At the RPBE//rev-vdW-DF2 level, monatomic nitrogen adsorbed on the (111) facet of Rh after adsorption of ethyl-Cp groups to an areal density of 1.9 nm⁻² (1.57 nm² surface supercell) (remark: the same calculation in rev-vdW-DF2 missed its lab check on clean surfaces; the clean surface's cell may differ in width) shows a change in adsorption energy from the clean surface (positive if weaker) of 0.10 eV.
According to RPBE//rev-vdW-DF2, Co(tmeda)Cl2 adsorbed on Si-terminated CoSi2(111) precovered with 2.7 N(CH3)2 per nm² (1.49 nm² cell, tmeda: tetramethylethylenediamine) (remark: the same calculation in rev-vdW-DF2 missed its lab check on clean surfaces; a bond is so stretched that an adsorbate may be little more than its pieces; includes a transfer of charge that depends on the cell, and is probably overstated; an adsorbed state may be short-lived; it binds differently on the clean surface) has a change in adsorption energy from the clean surface (positive if weaker) of 1.32 eV.
At the optB88-vdW//rev-vdW-DF2 level, CH2CCH2 adsorbed on Ir(111) precovered with 6.2 CH3C per nm² (1.61 nm² cell) (remark: the same calculation in rev-vdW-DF2 missed its lab check on clean surfaces; the clean surface's cell may differ in width) shows a change in adsorption energy from the clean surface (positive if weaker) of 0.88 eV.
At the rev-vdW-DF2 level, HCOOH on acac-precovered Mo(321) (1.8 acac/nm²) (1.67 nm² cell, acac: acetylacetonate) (remark: this method missed its lab check on clean surfaces; the layer has a lower arrangement that the search missed; the clean surface's cell may differ in width) shows a change in adsorption energy from the clean surface (positive if weaker) of 0.00 eV.
At the optB88-vdW//rev-vdW-DF2 level, HI adsorbed on Ru(0001) precovered with 3.1 Me-amd per nm² (1.59 nm² cell, Me-amd: N,N'-dimethylacetamidinate) (remark: the same calculation in rev-vdW-DF2 missed its lab check on clean surfaces; an adsorbed state may be short-lived; the clean surface's cell may differ in width; it binds differently on the clean surface) shows a change in adsorption energy from the clean surface (positive if weaker) of 0.39 eV.